tetragonal scheelite bismuth vanadium tetraoxide (I4₁/a), biaxial ε∥ = +2%, (001) plane by DFT-r2SCAN → unit cell dimension a 5.224 angstrom, unit-cell edge length c 11.38 angstrom, calculated density 6.930 g cm⁻³, nearest-neighbor distance averaged over all atoms 1.850 angstrom, shortest O–neighbor distance in the first coordination shell 1.729 angstrom, largest O–ligand distance in the first coordination shell 1.729 angstrom [experiment: unstrained BiVO4 (pucherite, Pbcn): density = 6.57 g/cm³; unstrained BiVO4 (tetragonal scheelite type, I41/a): a = 5.147, c = 11.722 Å]
TaWMoC₃ (R3) by DFT-HSE06 → V/N 10.6 Å^3/atom
C49 titanium disilicide, biaxial ε∥ = +2%, (100) plane by DFT-r2SCAN → wavenumber of the lowest-lying optical phonon at the Brillouin zone centre (negative if imaginary) 194.7 cm^-1
Nb₃Rh (P4/mmm) by DFT-HSE06 (remark: doubtful: it includes the strain energy of another functional's geometry) → energy relative to the Pm3̄n phase 99.75 meV/atom
B1 baria, biaxial ε∥ = -0.5%, (001) plane by PET-OMat-S (machine-learned potential) → energy difference ΔE with respect to the unstrained lattice 0.475 meV/atom, half-trace of the in-plane stress tensor (compression negative) -0.701 GPa
RuW₂N₃ (R32) by DFT-r2SCAN → DOS near EF (about ±0.4 eV) 0.493 states/eV per atom
A-type lanthanum sesquioxide, ε_[112̄0] = -1.5%, uniaxial by r2SCAN+D3(BJ)-ATM → calculated lowest direct bandgap 4.344 eV [experiment: La2O3 (C-form, Ia-3): optical gap = 5.6 eV (film, onset of strong absorption, UV absorption edge)]
MgZr₃Au₂NiAl₂ (Amm2) by DFT-PBEsol → DOS near EF (about ±0.2 eV) 0.654 states/eV per atom, shear modulus (VRH average) 56.08 GPa, VRH Young's modulus 147.5 GPa, polycrystalline Poisson's ratio ν (Hill average) 0.315, longitudinal acoustic velocity (polycrystalline average) 4.983 km/s, S-wave velocity of the polycrystalline material 2.591 km/s
Y₄HfZrZn₆ (C2/m) by DFT (LDA) → V/N 19.2 Å^3/atom
SrFe₂S₄ (I4/m) by evGW0@r2SCAN → calculated lowest direct bandgap 3.708 eV
Y₃InN (Pm3̄m) by DFT-r2SCAN → ΔHf -1.20 eV/atom
In₂SSeTe (Cm) by PET-OMat-S+D3(BJ) (machine-learned potential) → ΔHf -0.44 eV/atom
Ba₂TiMnO₆ (Fm3̄m) by DFT-r2SCAN (remark: not the ground state) → V/N 12.3 Å^3/atom
Sr₂Ni₄SiGe₃ (Amm2) by MACE-MPA-0 (machine-learned potential) → incompressibility 60 GPa
AgGaSe₂O₈ (C2/m) by DFT-PBEsol (remark: doubtful) → direction-averaged hole mass mh (harmonic mean) 3.310 m_e
Ag₅Cu (P3̄m1) by DFT-HSE06 (remark: without LO-TO splitting) → maximum zone-center phonon frequency (no LO-TO splitting) 180 cm^-1